formula; case; theory; remark; combined formation (lowest) and long-range migration energy, E_f + Eb, in the +2 charge state [eV]
oxygen vacancy in low-density amorphous InGaZnO4 (5.53 g/cm³); N = 168 atoms, sample 1, EF − E_CBM = 0, with respect to ½O2; HSE06; "a learned potential made the glass; not checked against measurements"; 3.97